{"compound": "gas-phase oxidative addition MoCp(CO)(NO) + NH3 → MoH(NH2)Cp(CO)(NO)", "method": "ωB97X-D3(BJ)", "N-H distance (reacting bond in the second reactant) [Å]": 1.01, "N-H Mayer bond order (reacting bond in the second reactant)": 1.00, "Hirshfeld charge on the N in the second reactant [e]": -0.33}
{"compound": "InGaZnO4 in the amorphous state", "system": "Zn atom (bonded to 4 O at 1.91 to 2.13 Å), melt-quench model no. 4, without defects", "method": "LAK on r2SCAN geometries", "remark": "such values missed their lab check; a learned potential made the glass", "quadrupole coupling C_Q of ⁶⁷Zn [MHz]": -23.3}
{"compound": "bcc Mo", "system": "Cr at a substitutional site", "method": "GGA-PBEsol", "remark": "this method missed its lab check", "isotropic principal value of the elastic dipole (positive if it expands the crystal) [eV]": -6.5}
{"compound": "amorphous TiO2 with 4.1 OH per nm²", "system": "reaction [C5H5N]H* + Hf(NMe2)4 → [C5H5N]Hf(NMe2)3* + HNMe2 (Hf(NMe2)4 = tetrakis(dimethylamido)hafnium) at a full inhibitor layer of pyridine (bound by pyridine + H* → C5H6N*; 1.4 per nm²), 1.46 nm² cell, gas at 10 Pa", "method": "transition-state theory on r2SCAN+rVV10", "remark": "not checked against measurements; a lower path may exist; from a constrained structure, not a true saddle; one patch of a glass that a learned potential made; the reference layer relaxed to a lower form; the top may be a constrained point on the way into the layer; with estimated vibrations", "log10 of the prefactor of the reaction from the adsorbed state in s⁻¹ (250 °C)": 15.9, "log10 of the rate constant of the reaction from the adsorbed state in s⁻¹ (250 °C)": 3.2}